Simulation summary

## c-silicon, C_Si–Co_i center, spin state with total moment 2 μB for defect charge +1 and 1 μB for defect charge 0
DFT (r2SCAN) results
remark: the pair isn't bound at some charges; one charge would lose its carrier to a band; such values missed their lab check
effective harmonic phonon energy of the q = +1 potential energy curve in the +1/0 configuration coordinate diagram: 20 meV
ΔE_rel at q = 0, initial geometry q = +1: 0.26 eV
Huang–Rhys factor S for relaxation in charge state 0 from the geometry of charge state +1: 10
effective harmonic phonon energy of the q = 0 potential energy curve in the +1/0 configuration coordinate diagram: 25 meV
emission FWHM at 0 K for electron capture in charge state +1: 0.19 eV

## rutile titanium dioxide, point defect V_Ti, spin state with total moment 2 μB for defect charge 0 and 1 μB for defect charge -1
hybrid DFT (HSE06) results
remark: one charge is never the lowest (negative U); one vibration describes it poorly; depends on the cell's size; such values missed their lab check
effective harmonic phonon energy of the q = 0 potential energy curve in the 0/-1 configuration coordinate diagram: 19 meV
Huang–Rhys factor S for relaxation in charge state -1 from the geometry of charge state 0: 55
effective harmonic phonon energy of the q = -1 potential energy curve in the 0/-1 configuration coordinate diagram: 28 meV